First-principles data

Formula, Symmetry, Functional, Result
monoclinic LiMgBrCl2, "P21/m, monoclinic", r2SCAN+rVV10, b-axis electron effective mass 0.32 mₑ; electron effective mass at 6° from the c axis 0.42 mₑ; effective mass of conduction electrons along a direction inclined 6° to the reciprocal lattice vector a* 0.45 mₑ
rhombohedral Mg2ScNbO6, "R3, rhombohedral", DFT (r2SCAN), pressure coefficient of the band gap dE_g/dP 10.6 meV/GPa; calculated V(dE_g/dV) -1.77 eV; calculated V(∂E_g^dir/∂V) -1.50 eV; B 168 GPa
LaCo4B, P6/mmm, DFT (r2SCAN), ΔH_f -0.10 eV atom⁻¹
RbAuH, Cmmm, r2SCAN+rVV10, ΔH_f -0.25 eV atom⁻¹
CuAg4, C2/m, DFT (r2SCAN), average interband contribution to Im(ε) in the 800–2500 nm range 5.1
CaCu2Al2, I4/mmm, DFT (r2SCAN), volume per atom 17.7 Å³ per atom
orthorhombic ZrSnSe3S, "Pmn21, orthorhombic", r2SCAN+rVV10, average atomic basin volume of zirconium from Bader analysis 13.2 Å³; average atomic basin volume of tin from Bader analysis 16.5 Å³; average atomic basin volume of selenium from Bader analysis 31.6 Å³; average atomic basin volume of sulfur from Bader analysis 29.9 Å³
tetragonal NbGaAl2, "I-4m2, tetragonal", DFT (r2SCAN), occupation n_4d per Nb atom 4.8; centroid of the occupied Nb 4d PDOS (E_F = 0) -2.40 eV; occupation n_4s per Ga atom 0.9; centroid of the occupied Ga 4s PDOS (E_F = 0) -7.31 eV; occupation n_4p per Ga atom 2.3; centroid of the occupied Ga 4p PDOS (E_F = 0) -3.89 eV
Sc2Ru4Ga3, C2/m, DFT (r2SCAN), ΔH_f -0.50 eV atom⁻¹
cubic NbCo4Ni, "F-43m, cubic", DFT (r2SCAN), plasma energy ħω_p 3.63 eV; Fermi velocity v_F (rms) 2.28 ×10⁵ m/s; resistivity–mean free path product (ρλ) 9.82 ×10⁻¹⁶ Ω m²; transport spin polarization 23 %
C7H15ClN2O, P21, r2SCAN+rVV10, size of the Cl NMR quadrupolar coupling C_Q 4.32 MHz; highest NQR transition frequency for Cl 2.23 MHz
rhombohedral Pu2Al3Ge, "R-3m, rhombohedral", DFT (r2SCAN), ρλ figure of merit along the worst transport axis 27.7 ×10⁻¹⁶ Ω m²